Simulation summary

Formula	Symmetry	Functional	Remark	Result
LaMgCu2Al	I-4m2	r²SCAN	elastically unstable	theoretical density 5.33 g/cm^3
tetragonal Ba2Zn3InGe4	P-4m2	r²SCAN	-	ε1 at 633 nm 6.5; imaginary part of the relative permittivity at 633 nm 23
Ta14Ni	P42/mnm	r²SCAN	-	mean Ta Bader volume 18.0 Å^3; mean Ni Bader volume 16.0 Å^3
hexagonal Al3BC	P6_3/mmc	r2SCAN shifted to the HSE06 gap	-	long-wavelength limit of the optical refractive index n∞ 3.17; ion-clamped dielectric constant 10.1; optical constant n at 589 nm 3.56; Δn(λ → ∞) 0.389; 589 nm birefringence 0.653; direct absorption onset at α = 1 μm⁻¹ 2.65 eV
orthorhombic K2Co3(SO4)3(OH)2·2H2O	Cmc2_1	r2SCAN+U shifted to the HSE06 gap	-	direct absorption onset at α = 1 μm⁻¹ 5.23 eV; calculated absorption onset relative to the band gap 0.43 eV; direct absorption onset at α = 10 μm⁻¹ 7.26 eV; direct-transition absorption coefficient α(589 nm) 0.00 per μm; ideal PCE at 0.5 μm absorber thickness (direct transitions only) 0.0 %
cubic Ca3Ru4Ga4	I-43m	r²SCAN	-	Ca-3d N(EF) per eV per Ca atom 0.13; Ru-4d N(EF) per eV per Ru atom 0.53; Ga-4s N(EF) per eV per Ga atom 0.019; Ga-4p N(EF) per eV per Ga atom 0.18
orthorhombic Fe2NiRh	Cmmm	r²SCAN	-	ρ × λ (worst axis) 8.76 ×10⁻¹⁶ Ω m²; transport spin polarisation 42 %
monoclinic Sr2LaRuO6	C2/m	r²SCAN	-	⟨μ_spin(Ru)⟩ including induced moments 2.93 μ_B